First-principles data

| formula | space group | theory | density [g/cm3] | formation energy with respect to competing phases [meV per atom] |
|---|---|---|---|---|
| SbAsO$_4$ | P2$_1$/m | r2SCAN+D4 | 4.88 | 26 |